Computed values

DFT-HSE06 predicts that a phosphorus atom occupying a silicon lattice site in 4H-carborundum (ground-state configuration in each charge state) (remark: not checked against measurements) has a lowest principal value of the force dipole tensor at defect charge q = +1, Fermi level at the top of the valence band (positive when it dilates the crystal) of -6.7 eV, an intermediate principal double-force moment of the defect (elastic dipole, positive = expansive), charge +1, Fermi level at the top of the valence band of -2.4 eV and an elastic dipole tensor, max. principal value (q = +1, E_F at VBM, > 0 for expansion) of -2.4 eV.